Calculated properties

With PET-OMat-S (machine-learned potential), we obtain for Nb2ZrCN2 [P3m1] a lowest optical phonon at the zone centre (negative if imaginary) of 111.2 cm⁻¹.